DFT results

Calculations on KSb<sub>2</sub>Cl<sub>7</sub> (space group P-1) with r2SCAN+rVV10 yield an E<sub>hull</sub> of 2 meV per atom, an atomisation energy per atom of 2.92 eV atom⁻¹, a density of 3.06 g/cm3 and a formation energy with SOC of -1.345 eV atom⁻¹.